* wurtzite AlN (P63mc), Be–C defect pair (Be_Al–C_N), charge -1, spin 1/2, about C3v symmetry, nucleus: Al with 4 N at 1.89 to 1.93 Å, 2.94 Å from the atom with the most spin: DD-PBE0 on HSE06 geometries (remark: the isotropic part lacks core polarization) isotropic hyperfine parameter a for ²⁷Al -1.31 MHz, b(²⁷Al) = (A∥ − A_iso)/2 0.46 MHz